DFT results

Q: What does r²SCAN give for an O atom (bonded to 1 In and 3 Ga; to 3 Ga without the defect; 2.66 Å from the defect) at interstitial H (charge -1; as H on metal; nearest metals Ga at 1.5 Å, Zn at 2.7 Å, Ga at 2.8 Å, Ga at 3.0 Å and In at 3.0 Å) in InGaZnO4 (amorphous, low density, 5.24 g/cm³) (remark: such values missed their lab check; a learned potential made the glass; usually not the lowest form at this charge)?
A: The nuclear quadrupole coupling constant C_Q of ¹⁷O is 2.74 MHz and the quadrupolar asymmetry parameter ηQ is 0.33.